Simulation summary

[RPBE] atomic S adsorbed on TiN(111), with a full layer of NH in the places of the next N, coverage 1.08 per nm² (remark: an idealized termination; a bond of the surface opens): shortest S_ads–Ti_surf bond distance = 2.15 Å
[r2SCAN+rVV10] SOCl2 adsorbed on bare C54-TiSi2(001), coverage 0.64 per nm², reacted: split into S (on Si and Ti), O (on Si and Ti) and 2 × Cl (on Ti), 1 S-O and 2 S-Cl bonds opened (remark: the thin slab distorts; the surface is metastable, as it has a lower form): shortest S_ads–Ti_surf bond distance = 2.52 Å, shortest Cl_ads–Ti_surf bond distance = 2.26 Å, shortest S_ads–Si_surf bond distance = 2.22 Å, shortest O_ads–Ti_surf bond distance = 1.88 Å, shortest O_ads–Si_surf bond distance = 1.66 Å